[optB88-vdW//rev-vdW-DF2] MoOCl4 on the (321) surface of molybdenum precovered with 7.2 CH3 species per nm², slab cell with a surface area of 1.11 nm² (remark: the same calculation in rev-vdW-DF2 missed its lab check on clean surfaces; the layer rearranges into a higher form than its reference, and a lower one may exist; it may split as it lands; the search may have missed a lower arrangement of the layer): change in adsorbate binding energy from the clean surface (positive = weakened, negative = strengthened) = 3.76 eV